DFT results

HSE06-D3(BJ) on r²SCAN+rVV10 geometries gives the HfSSe-on-HfSe$_2$ bilayer with the HfSSe layer ordered S-Hf-Se upward, in the intermediate stacking midway between AbC AbC and AbC BcA (sites lettered from the bottom, anions in capitals, strained to a common lattice) (remark: not checked against measurements; sensitive to the layer spacing, which this method didn't relax) a total energy referenced to the AbC AbC stacking order of 37.59 meV per unit cell.